When lithium chromium oxide (LiCrO<sub>2</sub>) [C2/m] is calculated with DFT (PBEsol), the mean bond length between the Li site and its 2 nearest neighbours is 2.059 Å.
When lithium indium gallium oxide (Li<sub>2</sub>InGaO<sub>4</sub>) [C2/m] is calculated with r2SCAN meta-GGA, the mean bond length between the Li site and its 2 nearest neighbours is 2.076 Å.
When lithium lead oxide (Li<sub>2</sub>PbO<sub>2</sub>) [C2/c] is calculated with r2SCAN meta-GGA, the mean bond length between the Li site and its 2 nearest neighbours is 1.880 Å.
When indium lithium oxide (InLiO) [C2/m] is calculated with DFT (PBE), the mean bond length between the Li site and its 2 nearest neighbours is 1.897 Å.